{"compound": "InO₄Rb₂Tl", "space_group": "P2/m, no. 10", "method": "DFT (r2SCAN)", "cell parameter a [Å]": 5.932, "length of lattice vector b [Å]": 3.416, "unit-cell parameter c [Å]": 6.705}
{"compound": "Ag₃CrS₄", "space_group": "I4̄2m, no. 121", "system": "As-on-S substitution (As(S)), substitution level 1/16", "method": "DFT (PBEsol)", "cell parameter a [Å]": 5.572, "unit-cell parameter c [Å]": 10.78, "avg. dopant–NN distance [Å]": 2.212, "relative change in mean atomic volume [%]": 0.571}